## V_O near the orthorhombic HfO2(100)/amorphous SiO2 interface, a-SiO2 side, 5.7 Å from interface 1, site with 2 Si nearest neighbors
HSE results
remark: one site in one model
spin-only total magnetic moment of the supercell, charge state -2: 0.00 μB
shortest Si–Si internuclear distance across the vacancy with defect charge q = -2: 4.83 Å

## OH- and H-passivated Ge(100)-2×1 (one of each per dimer, OH lining one side of the row and H the other), surface O atom (bonded to Ge, and to Zr of the adsorbate; level with the adsorbate-free surface's top heavy atom) beside the adsorbed product of the step O-H* + Zr(NMe2)4 → O-Zr(NMe2)3* + HNMe2, surface coverage 0.78 nm⁻²
r2SCAN ΔSCF on r2SCAN+rVV10 geometries results
remark: its lab check passed, but had no case like this; the product may have lower forms
O 1s binding energy (referenced to the vacuum level of the adsorbate-free surface, calibrated to one measured line): 534.77 eV